Computed values

We ran HSE06 on N substituting for O complexed with Zn substituting for Sn in rutile tin(IV) oxide (charge state +2, total spin 1/2, approximate point group C1) and found that its total nitrogen spin population is 0.62 electrons, its total oxygen spin population is 0.33 electrons, its total tin spin population is 0.02 electrons and its total zinc spin population is 0.03 electrons. We ran DD-PBE0 on HSE06 geometries on a Si-on-N antisite complexed with a Si-on-N antisite in beta-trisilicon tetranitride (charge state +1, total spin 1/2, N sites with CN = 3 (avg. N–Si 1.73 Å) and CN = 3 (avg. 1.73 Å), point group ≈ C3) (remark: this charge is never the stable one) and found that its total nitrogen spin population is 0.28 electrons and its total silicon spin population is 0.72 electrons. We ran HSE06 on N substituting for O complexed with Y substituting for Zr in baddeleyite (zirconium(IV) oxide) (S = 1/2 center of charge +1 and roughly C1 symmetry, on the O site coordinated by 3 Zr at 2.09 Å on average) and found that its total nitrogen spin population is 0.78 electrons, its total oxygen spin population is 0.22 electrons, its total yttrium spin population is 0.00 electrons and its total zirconium spin population is 0.01 electrons.